DFT results

formula, case, functional, Wiberg bond index of the Al–P bond to the leaving group, IAO partial charge of the central Al [e], IAO partial charge of the leaving phosphorus atom [e], forming-bond Al–F Wiberg index
transition state 1 in the aqueous-phase Al–P scission of the AlP model cluster Al(OH)2(H2O)-PH2 by HF, "3 further explicit waters, etchant at 1 mol/L, a path on which the metal first binds the new group; at this point: Al-F forms and 3 H transfers", ωB97M-V/SMD//B3LYP-D4, 0.82, 1.32, -0.37, 0.11